Simulation summary

Q: What does r²SCAN+rVV10 give for Ca2CoSi [R3m]?
A: The layer-to-layer distance in the crystal is 7.58 angstrom and the shortest interlayer contact distance d_min is 4.28 angstrom.